{"compound": "Zn3AuCa", "space_group": "No. 107", "method": "DFT-LDA", "remark": "doubtful: it includes the strain energy of another functional's geometry", "formation energy per atom [eV atom⁻¹]": -0.38}
{"compound": "PdIr2Ba", "space_group": "No. 160", "method": "GGA-PBEsol", "formation energy per atom [eV atom⁻¹]": -0.10}
{"compound": "PtHfBa2O6", "space_group": "No. 225", "method": "WC", "remark": "doubtful", "electron band mass [m0]": 0.48}
{"compound": "NbCsF3", "space_group": "No. 221", "method": "SevenNet-l3i5 (machine-learned potential)", "ω_max(Γ) of the simulation cell [cm-1]": 355.4}
{"compound": "CsAg2ScP2O8", "space_group": "P-3m1", "method": "SevenNet-l3i5 (machine-learned potential)", "GH [GPa]": 35.97, "E_Hill [GPa]": 92.49, "c11 [GPa]": 138.9, "c12 [GPa]": 62.61, "c13 [GPa]": 47.61, "c33 [GPa]": 82.51}
{"compound": "Zn3SnSe2Te2", "space_group": "No. 160", "method": "rVV10", "formation energy per atom [eV atom⁻¹]": -0.32}
{"compound": "Ti2HfC2", "space_group": "No. 166", "method": "GGA-PBEsol", "bulk modulus K [GPa]": 159}
{"compound": "AgPt2Hf", "space_group": "No. 139", "method": "PET-OMat-S (machine-learned potential)", "c44 [GPa]": 103.9, "Hill-averaged Poisson ratio": 0.313, "polycrystalline longitudinal sound velocity [km/s]": 4.210, "polycrystalline transverse sound velocity [km/s]": 2.197, "Debye temperature from elastic constants [K]": 285.7}
{"compound": "NbSi4C5", "space_group": "I-4m2", "method": "r2SCAN meta-GGA", "ρ_calc [g/cm³]": 3.962, "mean distance to the closest neighbouring atom [Å]": 1.915, "unit-cell edge length a [Å]": 3.125, "c [Å]": 22.78, "average Nb-site bond length (4 nearest neighbors) [Å]": 2.079}
{"compound": "Mg2STe", "space_group": "P3m1", "method": "r2SCAN meta-GGA", "lowest zone-center optical phonon frequency (negative if imaginary) [cm-1]": 66.79, "κl,avg (300 K) [W/(m K)]": 11.71, "κL perpendicular to c at 300 K [W/(m K)]": 12.81, "lattice thermal conductivity in the c direction at 300 K [W/(m K)]": 9.490, "orientation-averaged phonon thermal conductivity at 300 K for isotopically pure material [W/(m K)]": 12.40}
{"compound": "Hg3ZnSeTe3", "space_group": "Pmm2", "system": "+1.6% biaxial strain in the (001) plane", "method": "PET-OMAD-S (machine-learned potential)", "volume per atom [Å^3/atom]": 31.7}
{"compound": "Pt5Cd", "space_group": "P4/mmm", "method": "r2SCAN meta-GGA", "remark": "without LO-TO splitting", "top zone-centre optical mode [cm-1]": 182}